BaSrHf2O6 (space group Fm-3m), +3% biaxial strain in the (001) plane, other dimensions held by GGA-PBEsol -> avg. NN distance rNN 2.272 Å, distance from strontium to the closest atom in its first coordination shell 2.968 Å, first-shell Sr bond distance (max.) 3.011 Å
double perovskite TiLa2MgO6, +3% uniaxial strain along [100], other dimensions held by GGA-PBE -> avg. NN distance rNN 2.092 Å, distance from oxygen to the closest atom in its first coordination shell 1.984 Å, first-shell O bond distance (max.) 2.144 Å
ZnSnO3 (space group C2/m), +1.6% biaxial strain in the (100) plane, other dimensions held by GGA-PBE -> avg. NN distance rNN 2.006 Å, distance from zinc to the closest atom in its first coordination shell 1.952 Å, first-shell Zn bond distance (max.) 2.091 Å
vacancy-ordered double perovskite SnK2Br6 (space group Fm-3m), +1.6% biaxial strain in the (001) plane, other dimensions held by r²SCAN -> avg. NN distance rNN 2.881 Å, distance from bromine to the closest atom in its first coordination shell 2.617 Å, first-shell Br bond distance (max.) 2.625 Å
MoSeTe (space group P-6m2), +2.25% uniaxial strain along [1-100], other dimensions held by PBE+D3(BJ) -> avg. NN distance rNN 2.624 Å, distance from selenium to the closest atom in its first coordination shell 2.553 Å, first-shell Se bond distance (max.) 2.568 Å
GaScO3 (space group C2/m), +2.4% biaxial strain in the (010) plane, other dimensions held by GGA-PBE -> avg. NN distance rNN 1.934 Å, distance from gallium to the closest atom in its first coordination shell 1.887 Å, first-shell Ga bond distance (max.) 1.918 Å
PbSnSSe (space group Pmm2), +3% shear strain between [010] and [100] by GGA-PBEsol -> avg. NN distance rNN 2.860 Å, distance from sulfur to the closest atom in its first coordination shell 2.754 Å, first-shell S bond distance (max.) 3.253 Å
Ba3Si6N2O12 (space group P-3), +2% uniaxial strain along [1-100], other dimensions held by r²SCAN -> avg. NN distance rNN 1.774 Å, distance from silicon to the closest atom in its first coordination shell 1.590 Å, first-shell Si bond distance (max.) 1.747 Å
Ga2TeSe (space group R3m) by PBE+D3(BJ) -> avg. NN distance rNN 2.518 Å, lattice constant a 3.941 Å, ⟨dNN⟩ (Ga site, 4-fold coordination) 2.552 Å
In4NP2Sb (space group P-4m2), +2.25% shear strain between [001] and [100] by r²SCAN -> avg. NN distance rNN 2.474 Å, distance from indium to the closest atom in its first coordination shell 2.294 Å, first-shell In bond distance (max.) 2.768 Å
Sc2SeTe2, nanosheet, +2% uniaxial strain in its plane, at right angles to a shortest lattice vector by GGA-PBE -> avg. NN distance rNN 2.797 Å, thickness excluding van der Waals radii 6.650 Å, distance from selenium to the closest atom in its first coordination shell 2.643 Å, first-shell Se bond distance (max.) 2.657 Å, resulting in-plane strain in the transverse direction -0.450 %
AlZnPdY (space group F-43m), on the lattice of ScPdZnAl by GGA-PBE -> avg. NN distance rNN 2.770 Å, ⟨dNN⟩ (Y site, 8-fold coordination) 2.770 Å
ZrCuAgS3 (space group Cmcm), on the lattice of KCuZrS3 by GGA-PBE -> avg. NN distance rNN 2.416 Å, ⟨dNN⟩ (Ag site, 13-fold coordination) 3.515 Å
SrSbSe2Cl, nanosheet by GGA-PBEsol -> avg. NN distance rNN 2.753 Å, thickness excluding van der Waals radii 10.99 Å, lattice constant a 4.287 Å, ⟨dNN⟩ (Cl site, 4-fold coordination) 2.878 Å
Ga2FeNiSm (space group I-4m2), on the lattice of SmNiFeSn2 by GGA-PBEsol -> avg. NN distance rNN 2.648 Å, ⟨dNN⟩ (Ga site, 4-fold coordination) 2.450 Å
K3TaNb2O9 (space group Cm), +2% biaxial strain in the (100) plane, other dimensions held by GGA-PBEsol -> avg. NN distance rNN 2.082 Å, distance from oxygen to the closest atom in its first coordination shell 1.896 Å, first-shell O bond distance (max.) 2.179 Å
ordered MgS0.5Se0.5 (space group P-4m2), +2% biaxial strain in the (001) plane, other dimensions held by GGA-PBEsol -> avg. NN distance rNN 2.521 Å, distance from selenium to the closest atom in its first coordination shell 2.586 Å, first-shell Se bond distance (max.) 2.586 Å
SbB7N8 (space group Imm2), on the lattice of AlB7N8 by PBE+D3(BJ) -> avg. NN distance rNN 1.472 Å, ⟨dNN⟩ (Sb site, 3-fold coordination) 1.773 Å
Sn2Cu3Co3 (space group Amm2), -4.5% biaxial strain in the (001) plane, other dimensions held by GGA-PBEsol -> avg. NN distance rNN 2.460 Å, distance from tin to the closest atom in its first coordination shell 2.533 Å, first-shell Sn bond distance (max.) 2.659 Å
In4CuNi (space group I422), on the lattice of AgCuIn4 by GGA-PBE -> avg. NN distance rNN 2.860 Å, ⟨dNN⟩ (Ni site, 10-fold coordination) 2.876 Å
GeSiO4 (space group Cmmm), +4.5% shear strain between [010] and [100] by GGA-PBE -> avg. NN distance rNN 1.824 Å, distance from silicon to the closest atom in its first coordination shell 1.809 Å, first-shell Si bond distance (max.) 1.823 Å
Zn3CoMnBe3 (space group P-4m2), +4.5% shear strain between [110] and [001] by LDA -> avg. NN distance rNN 2.343 Å, distance from beryllium to the closest atom in its first coordination shell 2.300 Å, first-shell Be bond distance (max.) 2.550 Å
B20 CoSi (space group P213), -3% biaxial strain in the (001) plane, other dimensions held by GGA-PBEsol -> avg. NN distance rNN 2.253 Å, distance from cobalt to the closest atom in its first coordination shell 2.253 Å, first-shell Co bond distance (max.) 2.675 Å
NbTiO4 (space group P-4m2), on the lattice of TiGeO4 by GGA-PBE -> avg. NN distance rNN 1.911 Å, ⟨dNN⟩ (Nb site, 4-fold coordination) 1.913 Å